DFT results

germanium-I, migration of the Se_{Ge}–V_{Ge} pair, path: the lowest for long-range travel, charge -2 / r2SCAN (remark: this method missed its lab check) / migration volume (positive if pressure raises the barrier) -2.9 Å³ / slope of the migration barrier with tensile biaxial strain in the (001) plane (minimum over orientations) 10 meV/% / slope of the migration barrier with tensile biaxial strain in the (001) plane (maximum over orientations) 24 meV/% / slope of the migration barrier with tensile strain under uniaxial stress along [110] (minimum over orientations) -22 meV/% / slope of the migration barrier with tensile strain under uniaxial stress along [110] (maximum over orientations) 38 meV/%
Nb impurity at the Mo(110)/bcc-Ta(110) coincidence-site-lattice interface, Γ = 1/0.63 atoms/nm², 9:8 interface supercell, twisted by 19.5°, Ta lattice strained 1.1% and 1.1% / RPBE (remark: the same calculation in r2SCAN missed its lab check; an idealized interface, with no sites tried inside the Ta; an atom of the conductor has entered the other material) / Rice-Wang change in the work of separation per solute atom (negative if embrittling) (solute on the Mo fracture surface) -0.22 eV
one Au atom on free-standing graphene with a single C vacancy, at 2% biaxial tension, at the transition state for passing through / r2SCAN+rVV10 / distance from the sheet's mid-plane 0.00 Å / Bader charge of Au 0.45 e / Hirshfeld moment of Au 0.14 μB / net spin moment 1 μB / shortest Au-C distance 1.87 Å / deformation energy of the sheet 2.36 eV
gas-phase dissociative ionization e⁻ + Mo(NtBu)F2 → MoF2 + NtBu⁺ (rearranged) + 2 e⁻ / ωB97M-V//ωB97X-D3(BJ) (remark: not checked against measurements) / thermochemical threshold energy at 0 K 10.78 eV
[SiO2(C6H4NO2)(OH)]2− in water, distorted tetrahedral, singlet, ligand bound by 1 ring N; ligand, in any protonation state: picolinate / ωB97M-V/SMD//B3LYP-D4 with no outer waters / Wiberg bond order from Si to the ligand's ring N 0.39 / Wiberg bond order from Si to oxo 1.05 / Wiberg bond order from Si to hydroxide 0.65
(01-12) surface of InF3, reaction In(C2H5)2* + F* + C2H6(g) → In(C2H5)3* + HF(g) at a top In atom (originally bonded to 6 F), in-plane supercell area: 1.17 nm2 / rev-vdW-DF2//r2SCAN+rVV10 (remark: not checked against measurements; a ligand is more a radical than an anion; a state may be metastable; electrons also move or pair; its electronic state is in doubt) / reaction energy of the ligand's uptake 2.84 eV
wurtzite-structure AlN containing 4.17 at.% calcium and 2.08 at.% vanadium relative to total cations, no applied stress, one SQS realization with cell contents Al45Ca2VN48 / r2SCAN (remark: the same calculation in r2SCAN+rVV10 missed its lab check) / optical permittivity perpendicular to c 4.43 / optical permittivity along c 4.66
AlH(CH3)2 + TiBr4 → AlH(CH3)2Br + TiBr3 reaction with all species adsorbed on Al-terminated Al3Ti(110) / rev-vdW-DF2 (remark: this method missed its lab check; the program warned about an electronic state) / activation barrier from the separately adsorbed reactants 0.29 eV
isolated slab with 8 metal-atom layers built from bulk P42/nmc ZrO2 in the (112) orientation, indices for (a, b, c) = (3.6, 3.6, 5.2) Å, 1 NH3(ads) per 37 Å² on each side / r2SCAN+rVV10 (remark: not checked against measurements; it may have no barrier to the lower form; sensitive to the arrangement of H; only metastable) / change from the bulk in the spacing between cation layers 7 and 8 (counted from the face with the higher vacuum level) -8.1 %
alpha-quartz silica (space group No. 154), Li in an interstitial position (Li_{i}), charge 0, spin 1/2, about C1 symmetry, nucleus: O with 2 Si at 1.61 to 1.75 Å and 1 Li at 1.86 Å, 1.75 Å from the atom with the most spin / HSE06 (remark: this charge is never the stable one; its structure isn't quite that of the measured centre) / net p spin on the atom (in its PAW sphere) 0.003 electrons
reaction 4 Al(CH3)3(g) + 1/2 [ScI3]2(g) → Al3Sc(s) + AlI3(g) + 6 C2H6(g) / ωB97M(2) with measured sublimation enthalpies and rev-vdW-DF2's formation energy of the solid (remark: the same calculation in ωB97M-V missed its lab check) / reaction enthalpy at 298 K -2.62 eV
the reaction Mo(HI)(NH)* → Mo(NH)* + HI* on Mo/N-terminated β-Mo2N(001) / r2SCAN+rVV10//rev-vdW-DF2 (remark: the same calculation in rev-vdW-DF2 missed its lab check) / activation barrier from the adsorbed reactant 0.44 eV
the reaction MoO* → Mo* + O* on Mo(111) / rev-vdW-DF2 (remark: this method puts whole depositions too far uphill) / reaction energy (each species adsorbed separately) 0.19 eV
amorphous InGaZnO4, In atom (with a share of the trapped electrons; neighbours O at 2.09 and 2.35 Å; nearest metal Zn at 2.77 Å; 1.39 Å from the defect) at an O vacancy (charge 0; the missing O was bonded to 2 In and 2 Zn; nearest metals In at 1.4 Å, Zn at 1.8 Å, In at 2.4 Å, Zn at 2.8 Å and In at 3.8 Å) / r2SCAN ΔSCF (remark: not checked against measurements; a learned potential made the glass) / core-level In 3d binding-energy shift (relative to its element's mean in the defect-free film) -0.19 eV
SiMe3Cl adsorbed on Si(111), with one H on each top Si atom, undissociated, 0.87 molecules/nm² / r2SCAN+rVV10 (remark: not checked against measurements) / adsorption energy (negative if bound) -0.27 eV
gas-phase reaction Se(nPr)Cl → SeCl + nPr / a collision-limit estimate on ωB97M(2)//PBE0-D3(BJ) (remark: not checked against measurements) / log10 of an upper bound on the high-pressure rate constant in s⁻¹ (200 °C) -10.6 / log10 of an upper bound on the high-pressure rate constant in s⁻¹ (300 °C) -5.5 / log10 of an upper bound on the high-pressure rate constant in s⁻¹ (400 °C) -1.9
bare C54-TiSi2(001), In atom (in C2H6In; bonded to 2 C, and to 2 Si and 2 Ti of the surface) of reacted InMe3 (split into C2H6In (on Si and Ti) and CH3 (on Si)), coverage 0.64 per nm² / RPBE ΔSCF on r2SCAN+rVV10 geometries (remark: not checked against measurements; the thin slab distorts; the surface is metastable, as it has a lower form; other products may be lower) / core-level In 3d5/2 binding-energy shift (relative to In bonded to 3 C in gaseous InMe3, after adding the adsorbate-free surface's work function) -2.61 eV
LaOs2Si2 (space group I4/mmm) / r2SCAN+SOC + Boltzmann transport (remark: the same calculation in r2SCAN missed its lab check) / electron mean free path at 295 K, as ρλ over the phonon-limited resistivity (along a) 7.44 nm / electron mean free path at 295 K, as ρλ over the phonon-limited resistivity (along c) 8.00 nm / current-weighted electron mean free path at 295 K (along a) 7.95 nm / current-weighted electron mean free path at 295 K (along c) 8.39 nm
the gas-phase dissociative ionization e⁻ + Fe(CO)3(NH3) → Fe(CO)3 + NH3⁺ + 2 e⁻ / ωB97M-V//ωB97X-D3(BJ) (remark: not checked against measurements) / thermochemical threshold energy at 0 K 11.32 eV
the gas-phase dissociative electron attachment e⁻ + TiF(OH)3 → Ti(OH)3⁻ + F / B2GP-PLYP-D3(BJ)//ωB97X-D3(BJ) (remark: not checked against measurements) / thermochemical threshold energy at 0 K 5.62 eV
gold (space group No. 225), substitutional Sn atom (SnAu) / r2SCAN / relaxation volume (216-site supercell) 5.1 Å³ / distance from the defect atom to the nearest Au atom 2.94 Å / Bader charge of the Sn defect atom 0.90 e
wurtzite gallium nitride (space group No. 186), H in an interstitial position (H_{i}), charge -1, C3v symmetry, local vibrational mode: the highest of 2, 2-fold degenerate / r2SCAN / harmonic wavenumber 1462 cm-1 / harmonic wavenumber (from the fewer displacements used to compare functionals) 1469 cm-1 / harmonic wavenumber (D in place of the defect's H) 1059 cm-1
CH3C(N)NC adsorbed on Ir(111) / r2SCAN+rVV10//rev-vdW-DF2 (remark: the same calculation in rev-vdW-DF2 missed its lab check) / formation energy (against CH4(g), NH3(g) and H2(g)) 4.42 eV
hydrogen-terminated AlN(0001) surface, reaction Ga(CH3)3(g) + H* → Ga(CH3)2* + CH4(g) (exchange with a surface group; the molecule's C atom bonds to the surface group's H atom, and the rest of the molecule stays on the surface) at a surface Al atom, 75% H coverage of the top-layer atoms, lateral cell area 1.00 nm² / rev-vdW-DF2//r2SCAN+rVV10 (remark: not checked against measurements; other bonds change too) / activation barrier (from the start of the path) 2.87 eV / transition-state energy (relative to the separated reactants) 1.10 eV
m-hafnium oxide, defect pair of a Nb substitutional on Hf and N in an interstitial position (Nb_{Hf}–N_{i}), charge +4, C1 symmetry, atom: the defect's N, with 3 O, 1 Nb and 2 Hf as neighbours / r2SCAN / single-atom (Einstein) wavenumber (stiffest axis, with all other atoms held) 895 cm-1 / single-atom (Einstein) wavenumber (middle axis, with all other atoms held) 729 cm-1 / single-atom (Einstein) wavenumber (softest axis, with all other atoms held) 660 cm-1
gaseous SF6, name: sulfur hexafluoride / ωB97X-D3(BJ) / zero-point energy 0.580 eV / lowest harmonic wavenumber 342 cm-1 / highest harmonic wavenumber 958 cm-1
rutile TiO2 with 1 Zr for Ti in 8 formula units, (110) film clamped to the lattice of MoO2, space group Cm / r2SCAN+rVV10 (remark: not checked against measurements; for one orientation of the dopants) / calculated band gap 2.52 eV
amorphous 1:1:4 indium-gallium-zinc oxide, O atom (neighbours Zn at 1.95 Å (which has 4 O), Zn at 1.97 Å (3 O), Zn at 2.00 Å (4 O), In at 2.30 Å (5 O); 1.88 Å from the defect) at an O vacancy (charge +2; the missing O was bonded to 1 In and 3 Zn; nearest metals In at 2.0 Å, Zn at 2.4 Å, Zn at 2.4 Å, Zn at 2.5 Å and Zn at 3.1 Å) / r2SCAN (remark: such values missed their lab check; a learned potential made the glass) / quadrupole coupling C_Q of ¹⁷O -1.85 MHz / field-gradient asymmetry η 0.32
Cu substituting for one Al atom at a depth of 1.1 Å in Al-terminated Al3Ta(110) / BEEF-vdW on rescaled rev-vdW-DF2 geometries (remark: the same calculation in rev-vdW-DF2 missed its lab check on pure metals) / substitution energy (Cu taken from solid Cu, Al returned to solid Al) 0.76 eV / segregation energy (from the like site 4.0 Å deep, negative if this site is favored) 0.10 eV
amorphous Al2O3 surface with an OH density of 7.2 nm⁻², reaction MoF6 → MoF5* + F* at a full inhibitor layer of acetic acid (bound by AcOH + OH* → C2H3O2* + H2O; 5.4 per nm²), less one molecule per cell,, 1.11 nm² periodic slab, gas held at 10 Pa / transition-state theory on optB88-vdW//r2SCAN+rVV10 (remark: not checked against measurements; one patch of a glass that a learned potential made; the reference layer relaxed to a lower form; the slab has a lower form; with estimated vibrations) / log10 of the rate constant of the reaction from the adsorbed state in s⁻¹ (400 °C) -2.0
Ir_Ni defect 0.3 Å beneath the Ni/Si-terminated (111) surface of NiSi, cell edges b₀ < a₀ < c₀ / r2SCAN+rVV10 on rescaled rev-vdW-DF2 geometries (remark: the same calculation in rev-vdW-DF2 missed its lab check on pure metals) / substitution energy (Ir taken from solid Ir, Ni returned to ferromagnetic solid Ni) -0.70 eV / segregation energy (from the like site 4.0 Å deep, negative if this site is favored) -0.27 eV
gaseous NbEt5 / PBE0-D3(BJ) / shortest Nb-C distance (centre to ligand) 2.171 Å / longest Nb-C distance (centre to ligand) 2.191 Å / intrinsic atomic orbital charge on the central Nb 1.30 e / Bader charge on the central Nb 2.04 e